First-principles data

formula & space group & system & method & remark & result \\
\hline
wurtzite GaN & P63mc & Li on Ga's site next to Mn on Ga's site, charge 0, spin 1, about Cs symmetry, nucleus: Mn with 4 N at 1.71 to 1.84 Å, part of the defect and with the most spin & DD-PBE0 on HSE06 geometries & - & Voronoi spin population of the atom 2.050 electrons \\
α-Al$_2$O$_3$(0001) (hydroxylated, bridging OH: 15.3 nm⁻²) & - & band of the O-H stretch of hydrogen-bonded OH bonded to two Al and Ru (the lower in wavenumber of 2 such; one mode per cell) at the reacting site after the step O-H* + Ru(EtCp)2 → O-Ru(EtCp)* + EtCpH, in-plane cell area of 1.4 nm² & r2SCAN+rVV10 & the product may have lower forms & average length of the bonds undergoing the stretching vibration 0.978 Å; bond-projected interatomic force constant in Cartesian coordinates 41.9 eV/Å²; HB length (H...O) 2.03 Å \\
SiH3SiHSiH3 adsorbed on Si-terminated CoSi2(111) precovered with 4.0 (Cp) per nm² & - & 1.49 nm² cell & r2SCAN+rVV10//rev-vdW-DF2 & the same calculation in rev-vdW-DF2 missed its lab check on clean surfaces; a bond is so stretched that an adsorbate may be little more than its pieces; the layer rearranges into a higher form than its reference, and a lower one may exist; an adsorbed state may be short-lived; the layer has a lower arrangement that the search missed; the clean surface was searched harder than the layer; the clean surface's cell may differ in width & weakening of adsorption relative to the clean surface (positive if weaker) 2.01 eV \\
hafnium silicate & I4$_1$/amd, no. 141 & Hf-site vacancy neighboring Si on the Hf site, charge -1, spin 1/2, about C1 symmetry, nucleus: O with 1 Si at 1.63 Å and 2 Hf at 2.11 to 2.32 Å, 2.78 Å from the atom with the most spin & r2SCAN on HSE06 geometries & in a test radical the isotropic part was over 25% off the all-electron value & isotropic hyperfine interaction with the oxygen-17 nucleus -6.52 MHz; electron–nuclear dipolar coupling constant T for ¹⁷O (A∥ = A$_{iso}$ + 2T) -6.09 MHz \\
breakdown of CCHCHC already adsorbed on Al-terminated Ni$_2$Al$_3$(10$\bar{1}$1) into CHCHC* and adsorbed C & - & - & r2SCAN+rVV10//rev-vdW-DF2 & not checked against measurements & reaction energy for separately adsorbed reactants and products -0.46 eV \\
HfZrO4 & Pc & Al on Hf's site next to Ti on Hf's site, polar orthorhombic phase, Hf and Zr in alternate (001) planes, charge -2, spin 1/2, about C1 symmetry, nucleus: O with 1 Ti at 2.07 Å, 1 Zr at 2.10 Å and 1 Hf at 2.13 Å, 2.07 Å from the atom with the most spin & DD-PBE0 on HSE06 geometries & - & isotropic hyperfine interaction with the oxygen-17 nucleus 3.92 MHz; electron–nuclear dipolar coupling constant T for ¹⁷O (A∥ = A$_{iso}$ + 2T) -2.11 MHz; electric quadrupole interaction constant eQV_zz/h of O-17 1.84 MHz; Voronoi spin population of the atom 0.017 electrons \\
tetragonal strontium titanate & I4/mcm, no. 140 & Ag at the Ti position, charge -2, spin 1/2, about Ci symmetry, nucleus: O with 1 Ti at 1.84 Å, 1 Ag at 2.07 Å and 4 Sr at 2.61 to 2.94 Å, 2.07 Å from the atom with the most spin, mean of 2 alike & HSE06 & some of the distortion may be the host's own & isotropic hyperfine interaction with the oxygen-17 nucleus -75.7 MHz; electron–nuclear dipolar coupling constant T for ¹⁷O (A∥ = A$_{iso}$ + 2T) -18.8 MHz; electric quadrupole interaction constant eQV_zz/h of O-17 -3.29 MHz; quadrupole asymmetry parameter 0.07; Voronoi spin population of the atom 0.114 electrons; PAW-sphere s spin population of the atom 0.009 electrons \\
second intermediate in the aqueous cleavage of the Si-C bond of SiF3-CH3 (a cluster model of a low-k organosilicate) by water & - & 6 further explicit waters, in pure water, associative path; at this point: adduct & B3LYP-D4/C-PCM & - & r(Si–C_leaving) 1.860 Å; silicon–oxygen distance in the new bond 1.684 Å; entering group–reaction centre–leaving group bond angle 123 deg \\
low-density non-crystalline InGaZnO$_4$ (mass density 5.53 g/cm³) & - & O atom (neighbours In at 2.05 Å (which has 5 O), In at 2.08 Å (5 O), In at 2.13 Å (6 O); 2.53 Å from the defect) at an O vacancy with one H 2.7 Å away (charge -1; as H on metal; the missing O was bonded to 1 Ga and 2 Zn; the metals nearest to the vacant site are Ga at 1.4 Å, Zn at 1.8 Å, Ga at 2.9 Å, Zn at 3.4 Å and Ga at 3.7 Å) & HSE06 ΔSCF on r2SCAN geometries & not checked against measurements; a learned potential made the glass; metals trap two of the electrons, and in HSE06 such forms are almost never as stable as charge +1; without the cell's charged background, about 0.2 eV higher per unit of positive charge & O 1s XPS binding energy shift vs. the mean over O atoms in the defect-free film -0.49 eV \\
rutile TiO2 & P42/mnm & Cr on Ti's site, charge +1, spin 1/2, about C1 symmetry, nucleus: O with 1 Cr at 1.62 Å and 2 Ti at 2.22 Å, 1.62 Å from the atom with the most spin & HSE06 & - & ¹⁷O HFC principal value A$_{ii}$ (lowest in magnitude) 2.02 MHz; ¹⁷O A-tensor eigenvalue of intermediate magnitude 8.41 MHz; principal component of A(¹⁷O) with the largest absolute value 27.5 MHz; core spin-polarisation contribution to A$_{iso}$(¹⁷O) -20.1 MHz \\
hydroxylated monoclinic ZrO2(-111), with 4.5 bridging OH per nm² & - & Ta atom (in C10H31N5Ta; bonded to 5 N, and to O of the surface) of reacted Ta(NMe2)5 (turned into C10H31N5Ta (with H from the slab, on O)), coverage 0.75 per nm² & PBEsol ΔSCF on r2SCAN+rVV10 geometries & its lab check passed, but had no case like this; its calibration, in a metal, may not carry over; other products may be lower; less sure for a transition metal in a compound & Ta 4f7/2 core ionization energy (relative to the vacuum level of the surface with no adsorbate, calibrated using one experimental peak) 28.95 eV \\
Br-Si(100)(2×1) with one Si-Br bond on each dimer atom & - & one impact of a neutral 25 eV Xe atom, polar angle 0°, aim 0.1 Å from highest Si, trajectory clearing Br at 2.1 Å above the top by 0.77 Å and Si at the top by 0.10 Å, T$_{slab}$ = 0 K & r2SCAN molecular dynamics & not checked against measurements; one trajectory, not a mean & N$_{broken}$, slab bonds still broken between remaining atoms after relaxing 2; post-relaxation number of new bonds between the remaining slab atoms 4 \\
Ni(Me-amd)2 adsorbed on Al/Ni-terminated NiAl(110) precovered with 1.8 CH3CH(CH2)CH3 per nm² & - & 1.64 nm² cell, Me-amd: N,N'-dimethylacetamidinate & rev-vdW-DF2 & - & adsorbate net charge from Bader charge analysis -1.73 e; work-function difference between the surface with and without the adsorbate -0.69 eV; highest harmonic wavenumber of the adsorbate 3075 cm^-1 \\
wet-etch step in which aqueous OH⁻ breaks the Si-Ge bond of the SiGe cluster model Si(OH)$_3$-Ge(SiH$_3$)$_3$ & - & 3 extra explicit H2O, [etchant] = 1 M, associative pathway & r2SCAN-D4/SMD//B3LYP-D4 & this method missed its lab check; in ωB97M-V/SMD it lies below a neighboring minimum, so is no barrier from that side & G$_{rel}$(TS2) at 25 °C (Si–Ge bond rupture, isolated reactants = 0) -5.7 kJ/mol \\
pristine In$_{0.5}$Ga$_{0.5}$As (110) facet & - & F atom (bonded to As of the surface) of reacted XeF2 (split into Xe (with no bond to the surface), F (on Ga) and F (on As)), θ = 0.69 nm⁻² & r2SCAN ΔSCF on r2SCAN+rVV10 geometries & not checked against measurements; the alloy is an ordered stand-in; other products may be lower & F 1s core-level shift (CLS) from the line of F bound to Xe in gas-phase XeF$_2$ -2.08 eV; F 1s binding-energy shift excluding final-state relaxation, relative to F bound to Xe in gaseous XeF$_2$ 0.02 eV; screening contribution to the F 1s binding energy shift with respect to F bound to Xe in gaseous XeF$_2$ -2.10 eV \\
4H-SiC & P63mc & vacancy of Si next to interstitial F, on the quasi-cubic site of Si, net spin 1 μB at charge -2 and 0 μB at charge -3 & DD-r2SCAN & such values missed their lab check & FWHM at 0 K of the luminescence from hole capture by a centre of charge -3 0.36 eV \\
beta-Ga2O3 & C2/m & vacancy of Ga next to interstitial H, on the Ga site with 4 O neighbours at a mean 1.84 Å, net spin 1 μB at charge +1 and 2 μB at charge 0, in a metastable form at charge +1 & HISS & may be a broken-symmetry spin state; one charge is never the lowest (negative U); the spin is unsure; the carrier's state changes on the way, so the curve is extrapolated; such barriers missed their lab check, and real ones can be far lower & Marcus barrier for electron capture in charge state +1 0.94 eV \\
uncovered (111) face of aluminum & - & band of the umbrella of CH3 bonded to Si (3 modes per cell) at the reacting site after the step SiMe3(NMe2) → SiMe3* + NMe2*, in-plane cell area of 1.1 nm² & rev-vdW-DF2 & not checked against measurements; the product may have lower forms & out-of-plane IR intensity per cell 0.5 km/mol \\
cubic yttrium oxide & - & native O interstitial, μ$_{tot}$(q = 0) = 0 μB, μ$_{tot}$(q = -1) = 1 μB, q = 0 in a metastable atomic configuration & HSE06 & one charge is never the lowest (negative U) & ε(−/0) − E$_v$ 2.36 eV; E$_c$ − ε(−/0) 3.30 eV \\
Ge(100)-(2×1), with one OH and one H on each dimer, and every OH on the same side of the row, after replacing 3.1 OH per nm² by Cl & - & reaction OH(surface) + HCl(g) → Cl(surface) + H2O(g), 1.28 nm² cell & RPBE//r2SCAN+rVV10 & r2SCAN+rVV10 missed its lab check on metals & avg. reaction energy, zero to current coverage -0.57 eV; average reaction energy from 2.3 per nm² to this coverage -0.62 eV \\
bare wurtzite ZnO(10-10) & - & ordered monolayer of the amine C18H39N (R-NH2 → RNH2*, R = octadecyl), 4.47 molecules per nm², 3 per cell & BEEF-vdW on rev-vdW-DF2 geometries & not checked against measurements & energy change per molecule on reaction of the gas with the uncoated surface (negative if energy is released) -2.08 eV \\
V_O–S complex near the o-Hf$_{0.5}$Zr$_{0.5}$O$_2$(100)/a-SiO$_2$ interface & - & offset 0.7 Å from interface no. 1 toward the interior of the orthorhombic Hf$_{0.5}$Zr$_{0.5}$O$_2$ & HISS & one site in one model; a metastable level in HSE06; the defect moves or rebonds away from this site; includes a wider rearrangement of the stack; the same calculation in HSE06 missed its lab check & CTL (+6/+5) relative to the o-Hf$_{0.5}$Zr$_{0.5}$O$_2$ VBM 3.55 eV; CTL (+5/+4) relative to the o-Hf$_{0.5}$Zr$_{0.5}$O$_2$ VBM 2.14 eV \\
chlorine at the Σ11 [1$\bar{1}$0](113) symmetrical tilt grain boundary in body-centered cubic tungsten & - & interstitial dopant, areal concentration 1.0×10¹⁸ m⁻² & r2SCAN + Landauer transport & this method missed its lab check on pure metals' clean boundaries; may not be converged & RA_doped − RA_clean 0.15 fΩ m²; resistance-area product 1.49 fΩ m²; mean reflection coefficient for electrons 56.1 %; Landauer–Büttiker conductance per unit area 0.3766 ×10¹⁵ S/m² \\
IrF$_6$ adsorbed on the Ir(111) surface precovered with 21.3 × 10^14 B atoms/cm² & - & in-plane cell area 1.03 nm² & optB88-vdW//rev-vdW-DF2 & the same calculation in rev-vdW-DF2 missed its lab check on clean surfaces; the surface itself rearranges; an adsorbed state may be short-lived; the search may have missed a lower arrangement of the layer & chemisorption or physisorption energy (negative if bound) -4.93 eV; weakening of adsorption relative to the clean surface (positive if weaker) -2.41 eV \\